DFT results

compound	space group	system	functional	remark	result	measured
Ga3Al2As4Sb(010) surface	Imm2, orthorhombic	8.3 Å thick film	PBEsol	-	calculated lowest direct band-gap energy E_dir 0.994 eV	-
Bi5SbTe9	Cm, monoclinic	two-dimensional structure, 1L	PBE0@PBE	-	calculated lowest direct band-gap energy E_dir 2.210 eV	-
HfTaMoSi6	P2, monoclinic	Pb replacing Ta (Pb_Ta), 1/4 substitution	PBEsol	-	average DOS within approximately ±0.4 eV of the Fermi level 0.343 states/eV per atom	-
Mo2S2SeTe	-	Fe substituting for Mo (next to 3 S, 2 Se and 1 Te) in a sheet, 8.33% Fe	PBEsol	-	thickness excluding van der Waals radii 3.455 angstrom; average distance from the impurity site to the 6 nearest atoms 2.375 angstrom; areal strain based on area per atom -0.145 %	-
InSbSeTe2	R3m, rhombohedral	two-dimensional structure, 1L	PBE+D3(BJ)	-	average nearest-neighbor distance 2.892 angstrom; thickness excluding van der Waals radii 7.039 angstrom; lattice parameter along the a axis 4.138 angstrom	-
WSSe	P-6m2	As substituting for Se, 1 in 8	MACE-MPA-0 (machine-learned potential)	doubtful: it includes the strain energy of another functional's geometry	ΔE_sub 1.08 eV	-
TaP4	P4/mmm, tetragonal	-	PBEsol	-	lattice parameter along the a axis 5.060 angstrom; length of lattice vector c 3.183 angstrom; theoretical density 6.210 g/cm^3; average nearest-neighbor distance 2.293 angstrom; separation of the closest pair of atoms 2.227 angstrom	-
Hf2InC MAX phase	-	P replacing C (P_C), 1/8 substitution	r2SCAN	-	ΔE_sub 0.77 eV	-
InAl3Ga2N6	Pm	-	TPSS	-	mixing enthalpy with respect to Pm InGa5N6 and Pm InAl5N6 -4.385 meV atom⁻¹	-
C49 TiSi2	Cmcm	(001) surface, 7.1 Å film	revPBE	-	electron work function 4.17 eV	TiSi2 (Fddd): work function = 3.95 eV
WNb2	P-3m1	Mn substituting for W, under +1% of biaxial strain in the (0001) plane ({111} on the underlying cubic axes), 1 in 9	PET-OMat-S (machine-learned potential)	-	ΔE_sub 0.29 eV	-
Ta2NbN3	Pmc21, orthorhombic	-	optB88-vdW	-	average DOS within approximately ±0.4 eV of the Fermi level 0.123 states/eV per atom	-